Simulation summary

Compound & Space group & System & Method & Remark & Result \\
\hline
the gas-phase dissociative electron attachment e⁻ + Mg(NHMe)2 → Mg(NHMe)⁻ + NHMe & - & - & CCSD(T)//ωB97X-D3(BJ) & not checked against measurements & 0 K thermochemical limit for the reaction 2.12 eV \\
gas-phase dissociative electron attachment e⁻ + ZnMeEt → ZnEt⁻ + CH3 & - & - & PBE0-D3(BJ)//ωB97X-D3(BJ) & not checked against measurements & 0 K thermochemical limit for the reaction 2.27 eV \\
isolated slab with 6 metal-atom layers built from bulk P21/c HfO$_{2}$ in the (100) orientation & - & H$_{2}$O coverage of 3 per 27 Å² on each side & HSE06 on r2SCAN+rVV10 geometries & not checked against measurements; some molecules are loosely bound and turn easily; sensitive to the arrangement of H; the k-mesh can miss a band edge & E$_{vac}$ − E$_{CBM}$(bulk) at the surface with the higher vacuum level 2.87 eV; EA (bulk band edge, lower-vacuum-level surface) 1.63 eV \\
cyclo[C(CH$_{2}$CH$_{3}$)(SiI)CHCHCHCH] adsorbed on the Ni-terminated (100) surface of δ-Ni$_{2}$Si (lattice axes b < a < c) & - & - & rev-vdW-DF2 & - & shortest interfacial Si–Ni bond, adsorbate Si to surface Ni 2.26 Å; shortest silicon-silicon bond from adsorbate to surface 2.78 Å; shortest interfacial I–Ni bond, adsorbate I to surface Ni 2.55 Å; shortest interfacial C–Ni bond, adsorbate C to surface Ni 2.05 Å; longest C–C bond in the adsorbed species 1.57 Å; C–Si bond length in the adsorbate 1.99 Å \\
the aqueous equilibrium [Co(H2O)6]²⁺ + C6H5O⁻ ⇌ [Co(C6H5O)(H2O)5]⁺ + H2O & - & ligand, in any protonation state: phenolate & r2SCAN-D4/SMD//B3LYP-D4 with 12 explicit outer waters & the same calculation in ωB97M-V/SMD missed its lab check; the method's mean absolute error on like measurements is 1.9 log units & log10 K$_{assoc}$ at T = 25 °C 2.5 \\
amorphous Ga$_{2}$O$_{3}$ (a-Ga$_{2}$O$_{3}$) & - & O atom (bonded to 3 Ga; 2.92 Å from the defect) at interstitial H (charge -1; as H on metal; nearest metals Ga at 1.5 Å, Ga at 2.3 Å, Ga at 3.0 Å, Ga at 3.4 Å and Ga at 3.5 Å) & LAK on r2SCAN geometries & such values missed their lab check; a learned potential made the glass; usually not the lowest form at this charge; includes a lasting rearrangement of the glass & ¹⁷O quadrupolar coupling constant C_Q 3.75 MHz \\
non-crystalline SiO$_{2}$ with 4.1 surface OH groups per square nanometer & - & reaction O-[C3H9Si]* + Ru(acac)2(CO)2 → O-Ru(acac)(CO)2* + [C3H9Si]acac (Ru(acac)2(CO)2 = bis(acetylacetonato)dicarbonylruthenium) at a full inhibitor layer of (dimethylamino)trimethylsilane (bound by SiMe3(NMe2) + H* → SiC3H9* + C2H7N; 2.8 per nm²), 1.45 nm² slab cell, gas phase at 10 Pa & transition-state theory on optB88-vdW//r2SCAN+rVV10 & not checked against measurements; from a constrained structure, not a true saddle; one patch of a glass that a learned potential made; the final products' energy is unknown; the slab has a lower form; with estimated vibrations & log₁₀ of the net reaction rate per surface site (s⁻¹) at 150 °C, side reactions ignored -38.1; log₁₀ of the net reaction rate per surface site (s⁻¹) at 250 °C, side reactions ignored -31.6; log₁₀ of the net reaction rate per surface site (s⁻¹) at 350 °C, side reactions ignored -27.2 \\
alpha-Ta2C & P-3m1 & r2SCAN structure & PBEsol & - & average carrier speed at the Fermi level 5.97 ×10⁵ m/s \\